Computed values

Within HSE, MgAu2Al [Fm-3m] is found to have a theoretical E_gap of 0.0 eV.
HfZr₃O₈ [Pm, monoclinic] was studied in r²SCAN+D3(BJ), where its theoretical E_gap equals 3.6 eV.